Computed values

crystal, system, method, remark, total EI cross section (8 eV) [Å²], total EI cross section (10 eV) [Å²], total EI cross section (12 eV) [Å²], total EI cross section (15 eV) [Å²], total EI cross section (20 eV) [Å²], total EI cross section (30 eV) [Å²]
gaseous Mo(CO)4(PH3), name: tetracarbonyl(phosphine)molybdenum, binary-encounter-Bethe (BEB) theory on G0W0 levels//ωB97X-D3(BJ), not checked against measurements, 0.119, 1.27, 2.37, 4.21, 9.03, 16.2
gaseous GaMe(OSiH3), name: methyl(siloxo)gallium, binary-encounter-Bethe (BEB) theory on G0W0 levels//ωB97X-D3(BJ), not checked against measurements, 0.00199, 0.228, 0.625, 1.97, 4.84, 8.68
gaseous OsH2, name: osmium dihydride, binary-encounter-Bethe (BEB) theory on G0W0 levels//ωB97X-D3(BJ), not checked against measurements, 0.0234, 0.595, 1.47, 3.09, 5.19, 7.46
gaseous ZrCl(NH2), name: amidochlorozirconium, binary-encounter-Bethe (BEB) theory on G0W0 levels//ωB97X-D3(BJ), not checked against measurements; a ground state's spin is unsure, 0.394, 1.11, 2.04, 4.08, 6.87, 10.1
gaseous InH2(NiPr2), name: (diisopropylamido)dihydridoindium, binary-encounter-Bethe (BEB) theory on G0W0 levels//ωB97X-D3(BJ), not checked against measurements, 0.0307, 0.414, 1.22, 3.87, 9.61, 17.7
gaseous Ni(CO)3(OH2), name: aquatricarbonylnickel, binary-encounter-Bethe (BEB) theory on G0W0 levels//ωB97X-D3(BJ), not checked against measurements, 0.0419, 0.558, 1.11, 1.91, 4.50, 9.16
gaseous W(CO)5(NMe3), name: pentacarbonyl(trimethylamine)tungsten, binary-encounter-Bethe (BEB) theory on Hartree-Fock orbitals with an ωB97M-V threshold, not checked against measurements; its ionization threshold is unsure, 0.357, 1.69, 2.91, 4.55, 8.92, 17.7
gaseous AlH2(AsH3), name: (arsine)dihydridoaluminium, binary-encounter-Bethe (BEB) theory on G0W0 levels//ωB97X-D3(BJ), not checked against measurements, 0.346, 0.928, 1.78, 3.39, 6.12, 9.05